When the (111) surface of Hf7TiO16 in P-1 (ending in 4 O over 4 O and 4 O) is calculated with r²SCAN, the filled surface states above valence top is 0.35 eV, the empty surface states below conduction bottom is 0.11 eV and the tensile surface stress averaged over directions is 3.3 N/m. When the (10-10) surface of zirconium nickel antimonide (Zr5NiSb3) in P63/mcm (outermost layer Sb, subsurface Zr) is calculated with r²SCAN, the work function is 4.10 eV.